Calculated properties

ScF3(100) at its sixfold site, top Sc atom (originally bonded to 6 F) carrying 1 CH3 (the surface has 1 F fewer), 1.62 nm² cell; r2SCAN+rVV10; Bader charge of the Sc atom: 2.16 e; total ligand charge by Bader partitioning: -0.56 e; outward relaxation of the Sc atom: 0.06 Å; shortest scandium–surface bond length: 2.07 Å; number of remaining Sc–surface bonds: 5